the reaction Mo(PhEt)2* → Mo(PhEt)* + PhEt* on Mo(110) precovered with 9.1 CO per nm² (1.75 nm² cell, PhEt: ethylbenzene) was studied in r2SCAN+rVV10//rev-vdW-DF2 (remark: the same calculation in rev-vdW-DF2 missed its lab check on clean surfaces' barriers; includes a transfer of charge that depends on the cell, and is probably overstated; the path may rise further; only an estimate, as no saddle converged), where its activation energy from the adsorbed reactant equals 0.97 eV.